- Ca$_2$Cu$_3$AgP$_4$ [P$\bar{4}$m2]: r2SCAN meta-GGA imaginary part of the dielectric constant due to interband transitions at 3 eV 10, imaginary part of the dielectric constant due to interband transitions at 5 eV 9.0